First-principles data

diamond cubic Si (space group Fd-3m), Se on Si's site next to Se on Si's site, charge +1, spin 1/2, about D3d symmetry, nucleus: Si with 4 Si at 2.35 to 2.36 Å, 4.45 Å from the atom with the most spin, mean of 6 alike
functional: PBEsol on HSE06 geometries
remark: probably depends on the cell's size; sensitive to the k-mesh; rough, as it's sensitive to the k-mesh; the isotropic part lacks core polarization
isotropic ²⁹Si hyperfine coupling a: -9.94 MHz
axial ²⁹Si hyperfine coupling b (A∥ = a + 2b): 0.03 MHz

unsupported 2-cation-layer ZrO2 (110) slab cleaved from the tetragonal P42/nmc phase, indexing cell: 3.6 × 3.6 × 5.2 Å, in-plane lattice: relaxed, reference area: as cut, surfaces: bare
functional: r2SCAN on r2SCAN+rVV10 geometries
remark: not checked against measurements; the film left that phase as it relaxed, and what it became depends on the search
excess energy per surface area (mean of both faces, relative to the crystal): 0.726 J/m²
energy relative to the bulk monoclinic (P21/c) phase: 678.9 meV per cation
magnitude of the difference between its faces' vacuum levels: 0.00 eV

acetic acid adsorbed on α-quartz SiO2(0001) with 9.7 F per nm², intact molecule, surface coverage 0.70 nm^-2
functional: r2SCAN+rVV10
remark: not checked against measurements
adsorption energy (negative if bound): -0.46 eV

gaseous SiCl2(NHMe2), name: dichloro(dimethylamine)silicon
functional: G0W0@ωB97X-D3(BJ)//ωB97X-D3(BJ)
binding energy of occupied level 13 (counted from the highest, with levels of like energy grouped): 18.6 eV

amorphous ternary oxide containing gallium and zinc in a mole ratio of 2 to 1, Zn atom (bonded to 4 O; 3.13 Å from the defect) at an O vacancy holding two H (charge +2; as one H on metal and a hydroxyl; the missing O was bonded to 2 Ga and 1 Zn; nearest metals Ga at 1.8 Å, Ga at 1.9 Å, Zn at 3.2 Å, Ga at 3.4 Å and Ga at 3.5 Å)
functional: DFT-r2SCAN
remark: not checked against measurements; a learned potential made the glass; without the cell's charged background, about 0.2 eV higher per unit of positive charge; with the core hole its sign may differ
initial-state Zn 1s binding-energy shift (relative to its element's mean in the defect-free film): 0.04 eV
initial-state Zn 1s binding-energy shift (relative to the same atom without the defect): 0.20 eV

B3 AlSb, Si substituting for Al, q = -1, off-site relaxation to a geometry resembling Si_i + neighboring vacancy
functional: DFT-r2SCAN
on-site force constant of Si (softest direction): 3.9 eV/Å²
on-site force constant of Si (intermediate direction): 8.1 eV/Å²
on-site force constant of Si (stiffest direction): 8.2 eV/Å²

amorphous In-Ga oxide (In:Ga = 2:1), O atom (bonded to 1 In and 2 Ga at 1.91 to 2.10 Å), defect-free, quenched sample 4
functional: DFT-r2SCAN
remark: such values missed their lab check; a learned potential made the glass
quadrupole coupling C_Q of ¹⁷O: 4.38 MHz
field-gradient asymmetry η: 0.50

initially clean α-Al2O3(0001) after substitution of O by 2 F (2.9 nm⁻²), recoil ejection of F from the surface, single recoil event of 10.07 eV, F knocked outward at 0° to the surface normal, starting 0.32 Å below the highest atom, 2 F-Al bonds to the substrate, 1.37 nm² supercell at 0 K
functional: r2SCAN molecular dynamics
remark: the fragment may still share charge with the slab where its flight was stopped
magnetic moment within the F's atomic spheres (at 5.44 fs): 0.00 μB
magnetic moment within the F's atomic spheres (at 11.45 fs): 0.00 μB
magnetic moment within the F's atomic spheres (at 17.13 fs): 0.00 μB
magnetic moment within the F's atomic spheres (at 24.88 fs): 0.00 μB
magnetic moment within the F's atomic spheres (at 33.71 fs): 0.00 μB
magnetic moment within the F's atomic spheres (at 41.86 fs): 0.00 μB

a-InGaZnO (In:Ga:Zn = 1:2:1), O atom (bonded to 1 In, 1 Ga and 1 Zn at 1.82 to 2.04 Å), no defects, quench #6
functional: HSE06 on r2SCAN geometries
remark: such values missed their lab check; a learned potential made the glass
quadrupole coupling C_Q of ¹⁷O: 5.80 MHz

Cu substituting for Al at the coincidence interface of NiAl(110) with two sheets of graphene, solute on the most open Al site, interfacial coverage 1 atom / 1.04 nm², surface cells matched 9:20, rotation 30°, graphene strained 0.8% and -1.2%
functional: r2SCAN+rVV10
remark: not checked against measurements; an idealized interface, with no sites tried inside the graphene
segregation energy from a substitutional site in bulk NiAl (negative if bound): 0.30 eV

the reaction Zr(CH2)(CH3)Cp2* → Zr(CH3)Cp2* + CH2* on Si-terminated ZrSi2(021) (axes c < a < b)
functional: RPBE//rev-vdW-DF2
activation barrier from the adsorbed reactant: 0.76 eV

a shorted capacitor of polar (Pca21) Hf0.5Zr0.5O2 (001) between Si-ended CoSi2(001) electrodes, 8 cation planes thick, ordered alloy, fluorite-type CoSi2 strained to fit the film, abrupt single-domain model, polarization counted from cubic fluorite, with 1/2 O added and 1/2 H added for each outermost cation at its top interface, polarized toward the top interface
functional: TASK on r2SCAN+rVV10 geometries
remark: not checked against measurements; the electrode is strained by up to 5.1%; an electrode reconstructed; electrons in the film probably pin an interface's barrier
shift of the top interface's electron barrier from the stoichiometric interface's: -1.40 eV

GaP (F-43m) with Sn on 1.56% of the Ga sites (3.9×10²⁰ cm⁻³), periodic array of neutral dopants, at the undoped r2SCAN lattice, no spin-orbit coupling
functional: TASK on r2SCAN geometries
remark: not checked against measurements; its carriers are neither clearly free nor bound
shift of the valence band edge on doping (aligned at the host's cores): -0.015 eV
spectral weight kept by the valence band edge: 100 %
share of the valence band edge on Sn: 0.3 %

β-ZrF4(100) plus one ZrF4 formula unit, reaction Zr(CH3COO)3* + F* + CH3COOH(g) → Zr(CH3COO)4* + HF(g) at the added Zr atom (originally bonded to 6 F), 1.54 nm² surface cell
functional: rev-vdW-DF2//r2SCAN+rVV10
remark: not checked against measurements; a state may be metastable; crowded by its periodic images
reaction energy of the ligand's uptake: 0.18 eV

wurtzite GaN (space group P63mc, hexagonal), pair made of the Ga vacancy and Mn substituting for Ga, charge +1, spin 2, about C1 symmetry, nucleus: Ga with 4 N at 1.93 to 1.97 Å, 6.1 Å from the atom with the most spin
functional: r2SCAN on HSE06 geometries
remark: a state with opposed spins is lower; the ground state is unsure
quadrupole coupling eQVzz/h of ⁶⁹Ga: 14.2 MHz
net spin on the atom (in its Voronoi cell): -0.008 electrons

a-InGaZnO (In:Ga:Zn = 10:1:1), O atom (bonded to 2 In, 1 Ga and 1 Zn; 3.11 Å from the defect) at an O vacancy holding two H (charge 0; as two H on metals; the missing O was bonded to 3 In and 1 Ga; nearest metals Ga at 1.8 Å, In at 2.3 Å, In at 2.4 Å, In at 2.5 Å and In at 3.6 Å)
functional: HSE06 on r2SCAN geometries
remark: such values missed their lab check; a learned potential made the glass; includes a lasting rearrangement of the glass
quadrupole coupling C_Q of ¹⁷O: -2.92 MHz